DFT results

r2SCAN meta-GGA run on orthorhombic KNb3O8 in Cmmm finished: energy of formation = -2.8 eV/atom
HSE06 hybrid DFT run on BiMg2O2(PO4) in Cmcm finished: theoretical band gap = 5.1 eV
r2SCAN meta-GGA run on monoclinic CuMnS2 in Cm finished: bulk modulus = 81 GPa
r²SCAN+rVV10 run on tetragonal LiHg2InTe4 in I-42m finished: shear modulus = 12 GPa, Young's modulus = 33 GPa
r²SCAN+U run on triclinic TaV2O6 in P1 finished: energy of formation = -2.7 eV/atom
r2SCAN meta-GGA run on orthorhombic CaNi2Ga (001) surface in Pmma, spin-restricted finished: surface energy = 0.6 J/m2
HSE06 hybrid DFT run on Pb2PoO6 in P-31m finished: theoretical band gap = 1.7 eV
r2SCAN meta-GGA run on hexagonal Ti3Si2 in P63/mmc (remark: the magnetic order is undecided) finished: largest atomic moment = 0.17 μB, magnetisation = 0.00 T, size of the spin polarisation at Fermi level = 0.00 %, lead of parallel spins over the best other order = -2 meV per magnetic atom
the study of doping limits (r²SCAN, against HSE06's band edges) run on trigonal BaPtTeO6 in P312 finished: n-type doping limit below the conduction-band bottom = 0.53 eV, p-type doping limit above the valence-band top = 1.04 eV
r2SCAN meta-GGA run on hexagonal Zr6Ge2Si in P-62m finished: bulk modulus = 128 GPa
RPBE run on KRh2O4 in Pmmn, (010) surface finished: adsorption energy of O by RPBE = 3.13 eV
r²SCAN+rVV10 run on CdInCl3 in Pnma finished: shear modulus = 11 GPa, Young's modulus = 29 GPa
r²SCAN+rVV10 run on monoclinic Rb2GaTaSe3S2 in C2 finished: theoretical band gap = 0.8 eV
r2SCAN meta-GGA run on orthorhombic RbV16S4 in Cmmm finished: energy of formation = -0.5 eV/atom
r2SCAN meta-GGA run on monoclinic CoNi3Pt2 in P2/m finished: net moment = 0.9 μB/atom
r2SCAN meta-GGA run on triclinic Pb12O17 in P-1 finished: theoretical band gap = 1.3 eV
r2SCAN meta-GGA run on monoclinic Zr3O3N2 in Cm finished: density = 5.08 g/cm³, energy above competing phases = 3 meV/atom, cohesive energy = 7.30 eV/atom
r2SCAN meta-GGA run on tetragonal La15CuO24 (111) surface in I4/m finished: ionization energy = 4.8 eV
HSE06 hybrid DFT run on monoclinic Ac2FeGaO6 in C2/m finished: theoretical band gap = 3.3 eV
r2SCAN meta-GGA run on tetragonal BaSr3Ga2Nb2O12 in P4/nmm finished: net moment = 0.0 μB/atom
r2SCAN meta-GGA run on triclinic La16TbIr15O48 (100) surface in P1 (remark: may be polar) finished: surface energy = 1.3 J/m2
r2SCAN meta-GGA run on cubic ZnInF3 in Pm-3m finished: density = 5.65 g/cm³, cohesive energy = 3.54 eV/atom
r²SCAN+U+rVV10 run on Mn2GeSi4O12 in C2 finished: net moment = 0.0 μB/atom
r2SCAN meta-GGA run on rhombohedral Mg15Ti16RuO48 in R3 finished: energy of formation = -3.1 eV/atom
r2SCAN meta-GGA run on InSe2 in C2/m finished: electronic permittivity by r2SCAN = 9.25
r2SCAN meta-GGA run on trigonal Ta4NbC5 in P-3m1 finished: net moment = 0.0 μB/atom
r2SCAN meta-GGA run on tetragonal Mn6In2C3 in P42/m finished: bulk modulus = 116 GPa
r²SCAN+rVV10 run on Mg16GeTe18 in P3, interstitial Ag (remark: in a cell of 35 atoms, may include the filling of a band) finished: binding energy of one added Ag atom = 0.05 eV
r2SCAN meta-GGA run on KNaB2Te2O10 in Pna21, (010) surface finished: surface energy = 0.9 J/m2
r²SCAN+U run on rhombohedral YNiO3 in R-3 finished: bulk modulus = 183 GPa
r2SCAN meta-GGA run on tetragonal YUO4 in I41/amd finished: largest atomic moment = 0.95 μB, magnetisation = 0.15 T, lead of parallel spins over the best other order = 5 meV per magnetic atom
r2SCAN meta-GGA run on Mg2ZnF6 in P42/mnm, (110) surface finished: adsorption energy of CO by the try's functional = -0.51 eV